DFT results

crystal	symmetry	theory	remark	formation energy from the elements [eV/atom]
Ca2NiSi3	P-62m	SevenNet-l3i5 (machine-learned potential)	-	-0.50
TlHfS2F	P21/m	LDA	doubtful: it includes the strain energy of another functional's geometry	-1.84